Simulation summary

## Ga6S7 [P3m1]
r2SCAN meta-GGA results
calculated minimum direct energy gap: 1.95 eV